Simulation summary

At the r²SCAN+rVV10 level, a surface Ti atom (bonded to H and 8 Si, and to Se of the adsorbate; level with the adsorbate-free surface's top heavy atom) beside reacted H2Se (split into HSe (on Si and Ti) and H (on Si and Ti)) on pristine C54 TiSi₂(001) (surface coverage 0.64 nm⁻²) (remark: the thin slab distorts; the surface is metastable, as it has a lower form; other products may be lower) shows a bond length Ti-H of 1.98 Å, a shortest bond length Ti-Si of 2.60 Å, a longest bond length Ti-Si of 3.01 Å and a bond length Ti-Se (to the adsorbate) of 2.69 Å.